Computed values

We ran EAM (force field) on Co3TaTi2 (#8) and found that its average volume per atom is 14.1 Å^3/atom.